Q: What does PBEsol give for an Al atom occupying a Mg lattice site in MgHf2In3 (Cmmm) (1 in 6)?
A: The substitution energy E_sub is 0.11 eV.

Q: What does PET-OMat-S+D3(BJ) (machine-learned potential) give for Ce substituting for Ca in CaAl2O4 (P21/m) (1 in 4)?
A: The substitution energy E_sub is 1.86 eV.